Computed values

orthorhombic HfO2 (Pca21), complex of a vacant O site and a N atom occupying an O lattice site, charge 0, spin 1/2, on the O site with 3 Hf at a mean 2.10 Å and the O site with 4 Hf at a mean 2.18 Å, about C1 symmetry, nucleus: Hf with 6 O at 2.10 to 2.21 Å, with the most spin by r²SCAN on HSE06 geometries (remark: hardly checked against measurements for such a metal; the electron may be partly the host's own; the orbital term is left out, and may be large; the isotropic part lacks core polarization) => isotropic ¹⁷⁷Hf hyperfine coupling a 243 MHz, axial ¹⁷⁷Hf hyperfine coupling b (A∥ = a + 2b) 14.4 MHz